Calculated properties

gadolinium zirconium antimonide (GdZrSb) (I4/mmm, #139) | DFT (PBEsol) | current-weighted electron mean free path at 300 K 4.7 nm | conductivity spin polarization (σ_maj − σ_min)/(σ_maj + σ_min) 26 %
monostrontium ruthenate (R-3c, #167) | DFT (PBEsol) | current-weighted electron mean free path at 300 K 4.5 nm | conductivity spin polarization (σ_maj − σ_min)/(σ_maj + σ_min) -71 %
Heusler Co2FeGe (Fm-3m, #225) | DFT (PBEsol) | current-weighted electron mean free path at 300 K 17 nm | conductivity spin polarization (σ_maj − σ_min)/(σ_maj + σ_min) 96 %